Simulation summary

At the r2SCAN on HSE06 geometries level, a vacancy–calcium defect pair (V_N–Ca_Al) in 2H-aluminum nitride (charge +1, spin 1/2, about Cs symmetry, nucleus: N with 4 Al at 1.85 to 1.91 Å, 1.85 Å from the atom with the most spin, mean of 2 alike) (remark: in a test radical the isotropic part was over 25% off the all-electron value) shows an isotropic ¹⁴N hfcc of 9.13 MHz and a ¹⁴N anisotropic hyperfine constant b (A∥ = a + 2b) of 2.03 MHz.
At the DD-PBE0 on HSE06 geometries level, a boron vacancy (V_B) in hexagonal boron nitride (at the measured lattice, charge 0, spin 1/2, about C2v symmetry, nucleus: N with 2 B at 1.40 to 1.41 Å, with the most spin, mean of 2 alike) (remark: may be spin-contaminated) shows an isotropic ¹⁴N hfcc of 71.1 MHz, a ¹⁴N anisotropic hyperfine constant b (A∥ = a + 2b) of 39.3 MHz, a quadrupolar coupling constant CQ for nitrogen-14 of 4.85 MHz and a ∫(ρ↑ − ρ↓) dV over the atom's Voronoi cell of 0.812 electrons.
According to r2SCAN on HSE06 geometries, Hg on Ga's site in wurtzite GaN [P63mc] (charge 0, spin 1/2, about Cs symmetry, nucleus: N with 3 Ga at 1.90 to 1.92 Å and 1 Hg at 2.18 Å, 3.59 Å from the atom with the most spin, mean of 2 alike) (remark: in a test radical the isotropic part was over 25% off the all-electron value) has an isotropic ¹⁴N hfcc of 3.00 MHz and a ¹⁴N anisotropic hyperfine constant b (A∥ = a + 2b) of 3.12 MHz.